1. elementary step CHNC* + * → CH* + CN* on Mo(111): r2SCAN+rVV10//rev-vdW-DF2 (remark: the same calculation in rev-vdW-DF2 missed its lab check) barrier height from the adsorbed reactant to the transition state 0.63 eV
2. elementary step Si(CH3)2(OH)* + * → Si(CH3)2* + OH* on Ru(0001): optB88-vdW//rev-vdW-DF2 (remark: the same calculation in rev-vdW-DF2 missed its lab check) barrier height from the adsorbed reactant to the transition state 0.78 eV